Computed values

[DFT (r2SCAN)] trigonal Mg2HgZnTe4 (P3m1, no. 156) (remark: without LO-TO splitting): maximum zone-center phonon frequency (no LO-TO splitting) = 279 cm-1
[PET-OMat-S (machine-learned potential)] rhombohedral NiY2GeO6 (R-3, no. 148) (remark: without LO-TO splitting): maximum zone-center phonon frequency (no LO-TO splitting) = 676 cm-1
[DFT (PBEsol)] trigonal PbSi2Ge3 (P3m1, no. 156) (remark: without LO-TO splitting): maximum zone-center phonon frequency (no LO-TO splitting) = 369 cm-1
[DFT (PBEsol)] monoclinic CdHg2ZnS4 (Cm, no. 8), -0.5% uniaxial strain along [100] (remark: without LO-TO splitting): maximum zone-center phonon frequency (no LO-TO splitting) = 313 cm-1
[DFT (PBEsol)] orthorhombic RbKAu2SeS (Amm2, no. 38), +1% biaxial strain in the (001) plane, other dimensions held (remark: without LO-TO splitting): maximum zone-center phonon frequency (no LO-TO splitting) = 327 cm-1
[DFT (PBEsol)] NiCu2Si (I-4m2) (remark: without LO-TO splitting): maximum zone-center phonon frequency (no LO-TO splitting) = 294 cm-1
[MACE-MPA-0+D3(BJ) (machine-learned potential)] monoclinic BaOCl (C2/m, no. 12) (remark: without LO-TO splitting): maximum zone-center phonon frequency (no LO-TO splitting) = 802 cm-1
[DFT (PBEsol)] hexagonal WMoVC3 (P-6, no. 174) (remark: without LO-TO splitting): maximum zone-center phonon frequency (no LO-TO splitting) = 671 cm-1